Calculated properties

underdense amorphous InGaZnO4 of density 5.24 g/cm³, O atom (bonded to 4 In; 2.97 Å from the defect) at an O vacancy (charge 0; the missing O was bonded to 2 In and 1 Ga; nearest metals In at 2.4 Å, In at 2.5 Å, Ga at 3.1 Å, Ga at 3.4 Å and In at 3.5 Å) / LAK on r2SCAN geometries (remark: such values missed their lab check; a learned potential made the glass) / ¹⁷O QCC (C_Q): -2.44 MHz